First-principles data

crystal & case & method & remark & standard Gibbs free energy change at 25 °C [kJ mol⁻¹] \\
\hline
aqueous conversion of [CuBr(H2O)4]⁺ (square pyramidal, doublet) to [CuBr(H2O)5]⁺ (octahedral, doublet) & reaction balanced with liquid water & ωB97M-V/SMD//B3LYP-D4 with 12 explicit outer waters and a learned potential's vibrations & not checked against measurements; unsure by about 10 kJ/mol & 1.0 \\
aqueous conversion of [VOCl(OH)(H2O)2] (distorted trigonal bipyramidal, doublet) to [VOCl(OH)(H2O)3] (octahedral, doublet) & reaction balanced with liquid water & r²SCAN-D4/SMD//B3LYP-D4 with no outer waters & not checked against measurements & 13.0 \\